1. FeIrPt6 (space group I4/mmm), +1% biaxial strain in the (001) plane: GGA-PBEsol density of states within about 0.2 eV of the Fermi energy 0.906 states/eV per atom, spin polarization P close to the Fermi level 11.27 %, largest single-site spin moment (m_max) 3.134 μB, magnetocrystalline anisotropy energy (positive for an easy axis) -0.398 meV atom⁻¹, magnetocrystalline anisotropy energy per unit volume (positive values favor an easy axis) -4.352 MJ/m³, mL (most magnetic element) 0.073 μB
2. Cu₂CdGeS₂Te₂ (space group P1): GGA-PBEsol average volume per atom 23 Å3/atom
3. manganese sesquioxide (Mn₂O₃) (space group R-3), (0001)-plane biaxial strain: -1%: GGA-PBEsol magnetic moment 1.5 μB per atom
4. L12 CoPt₃, +1.5% [110] uniaxial strain, lateral dimensions fixed: r²SCAN density of states within about 0.2 eV of the Fermi energy 1.391 states/eV per atom, average vF 3.097 10⁵ m/s, spin polarization P close to the Fermi level -55.86 %, largest single-site spin moment (m_max) 2.272 μB, E(ε) − E(0) 6.985 meV atom⁻¹, tension-positive uniaxial stress 7.186 GPa [expt.: unstrained CoPt3 (L1_2 ordered, Pm-3m): ordered moment = 1.64 μB (for Co, bulk, chemically ordered, polarized neutron scattering)]
5. B2 MnPd (space group Pm-3m), +1.2% biaxial strain in the (001) plane: GGA-PBEsol (remark: not the ground state) density ρ 9.311 g/cm^3, ⟨dNN⟩ 2.655 angstrom, minimum distance from Mn to its nearest neighbors 2.655 angstrom, maximum first-shell Mn–neighbour separation r_max 2.655 angstrom, strain component in the direction normal to (001) -2.799 %
6. MnFeRhGe (space group F-43m), (111)-plane biaxial strain: -0.8%: HISS calculated E_gap 0.0 eV
7. Ta₂Ru₃IrCo₂ (space group Pmm2): r²SCAN density of states within about 0.2 eV of the Fermi energy 0.917 states/eV per atom
8. Hf₆VCrMn₈ (space group I4/mmm): PET-OMat-S (machine-learned potential) E_f -0.1 eV/atom
9. Mn₃Co₄Ge (space group Cmcm): r²SCAN (remark: doubtful) density of states within about 0.4 eV of the Fermi energy 0.585 states/eV per atom, spin polarization P close to the Fermi level 52.63 %
10. MnZn2Al6 (space group P-62c): PBEsol+SOC magnetic moment 0.1 μB per atom
11. dimanganese nitride (Mn₂N) (space group P6₃/mmc): revTPSS density of states within about 0.2 eV of the Fermi energy 0.873 states/eV per atom
12. Ge₂Te₅ (space group C2/m): evGW0@r2SCAN calculated E_gap 0.7 eV
13. NbSi₃C₂Ge₂ (space group P-4m2): GGA-PBEsol E_f 0.1 eV/atom
14. Ti₅In₃ (space group Cmmm): GGA-PBEsol average volume per atom 18 Å3/atom
15. PtNb₂S₄Se₂ (space group C2/m), +2.4% (010) biaxial strain, out-of-plane dimension fixed: SOGGA11 density of states within about 0.2 eV of the Fermi energy 0.182 states/eV per atom
16. FeNiCl₆ (space group P-31m): r2SCAN+rVV10 magnetic moment 0.8 μB per atom
17. Sc₂Y₂GaN₅ (space group R-3m): r²SCAN lattice parameter a 3.276 angstrom, lattice parameter c 39.57 angstrom, density ρ 5.519 g/cm^3, ⟨dNN⟩ 2.292 angstrom
18. CdClI (space group P2₁/m), under uniaxial strain of +1.2% in the [001] direction: r2SCAN+D3(BJ) hole eff. mass (directional harmonic avg.) 0.714 m0, E(ε) − E(0) 0.459 meV atom⁻¹, tension-positive uniaxial stress 0.458 GPa
19. VAl₄ (space group Im-3m): SCAN (remark: doubtful) density of states within about 0.2 eV of the Fermi energy 0.582 states/eV per atom
20. HfNi₆Ge₆ (space group P6/mmm): HSE elastic stiffness coefficient c33 411.8 GPa, elastic stiffness coefficient c44 63.81 GPa, isotropic Poisson ratio (VRH) 0.331, longitudinal wave velocity of the polycrystalline aggregate 5.202 km/s, aggregate shear-wave velocity VS 2.613 km/s, θD from elastic constants 369.2 K
21. TaRuCoAl (space group Pmmm): r²SCAN E_f -0.5 eV/atom
22. B₃Al₅As₃Bi₅ (space group R3m): PET-MAD-S 1.6 (machine-learned potential) softest optical mode frequency at q = 0 (negative if unstable) 22.33 cm⁻¹
23. WNb₂Ge₂Si₄ (space group C2/m), under uniaxial strain of +2% in the [001] direction: LAK density of states within about 0.2 eV of the Fermi energy 0.254 states/eV per atom
24. ruthenium (Ru), (0001)-plane biaxial strain: +1.6%: SCAN density of states within about 0.2 eV of the Fermi energy 0.757 states/eV per atom, average vF 7.021 10⁵ m/s, E(ε) − E(0) 14.01 meV atom⁻¹, ⟨σ∥⟩ (tension positive) 10.34 GPa
25. UV₂ (space group Fd-3m), under uniaxial strain of +1.5% in the [001] direction: HISS calculated E_gap 0.0 eV
26. GeSeTe (space group Immm), pressurized to 3 GPa: r2SCAN+D3(BJ)-ATM average volume per atom 28 Å3/atom
27. LaBiCu₂O₄ (space group P-3m1), lattice fixed to that of LaYCu₂O₄: SevenNet-l3i5 (machine-learned potential) elastic stiffness coefficient c44 1.83 GPa, isotropic Poisson ratio (VRH) 0.448
28. C₁₆H₆Cl₂N₄ (space group P2₁/c), pressurized to 1.5 GPa: r2SCAN+D4 hole eff. mass (directional harmonic avg.) 2.435 m0
29. Hf₂TiPd₂Ni₂Sb₄ (space group Pm): r²SCAN minimum distance from Sb to its nearest neighbors 2.527 angstrom, maximum first-shell Sb–neighbour separation r_max 3.081 angstrom
30. LuSbO₄ (space group I4₁/amd): GGA-PBEsol E_f -2.3 eV/atom
31. Ta₇Pt₆ (space group R-3m): r²SCAN average volume per atom 17 Å3/atom
32. InBiSe₂ (space group P4/mmm): RPA@r2SCAN E_f -0.3 eV/atom